First-principles data

- amorphous InGaZnO$_{4}$ quenched at 3 K/ps, O atom (neighbours Ga at 1.97 Å (which has 5 O), Zn at 2.01 Å (4 O), Zn at 2.09 Å (4 O), In at 2.25 Å (5 O); 2.48 Å from the defect) at an O vacancy holding one H (charge +1; as H on metal; the missing O was bonded to 1 In, 1 Ga and 2 Zn; nearest metals Zn at 1.7 Å, Zn at 1.8 Å, Ga at 2.1 Å, In at 3.0 Å and Zn at 3.2 Å): r2SCAN meta-GGA (remark: such values missed their lab check; a learned potential made the glass; includes a lasting rearrangement of the glass) quadrupole coupling C_Q of ¹⁷O -3.38 MHz, field-gradient asymmetry η 0.86
- amorphous SiO$_{2}$ slab with an areal density of 4.1 OH per nm², etch step (*O)2SiF(OH) + HF(g) + NH3(g) → (*O)SiF2(OH) + *OH + NH3(g) (HF breaking the Si-O back bond, with NH3 as the proton's relay), site with one Si atom initially bonded to one F (1.59 Å) and three O (1.59, 1.61, 1.63 Å), 1.45 nm² surface cell: ωB97M-V//r2SCAN+rVV10 with a CCSD(T) cluster correction (remark: not checked against measurements; a better way to the gas may need less; one patch of a glass that a learned potential made; one site of one small amorphous model; the reference surface relaxed to a lower form; the surface is metastable, as it has a lower form) desorption energy of the gaseous product 0.71 eV